According to HSE, Pb2InSbO6 in R3 has a V/N of 13.8 A^3/atom.
At the r²SCAN level, Na3PO4 in I-42m shows a V/N of 12.7 A^3/atom.
According to r²SCAN, CMoN₂Th in Cc has a magnetic moment of 0.00 Bohr magnetons per atom.
At the r²SCAN level, Ir₃Sn₇ in Im3̄m shows a calculated VBM–CBM gap of 0.00 eV.
At the r²SCAN level, Al₆Li₂Pt₃ in P3̄m1 shows a density of 7.78 g cm⁻³, a formation energy with respect to competing phases of -1 meV per atom, an E_coh per atom of 4.72 eV/atom and a DOS at the Fermi level of 0.27 per eV per atom.
According to r2SCAN, of the electrons alone, AuH₂LiO₂ in Ibam has an optical birefringence of 0.483 and an optical index n of 2.032.
According to at 0 K, r2SCAN, RaBaN2H2 in P4mm has a largest linear electro-optic coefficient at constant strain of 13.52 pm/V, a constant-strain EO figure of merit n³r in the most favorable direction of 127.8 pm/V and a max. n³r^S/ε (ε parallel to the field) of 6.22 pm/V.
At the HSE level, NaO₄ScZn₂ in P3̄m1 shows a calculated VBM–CBM gap of 3.73 eV.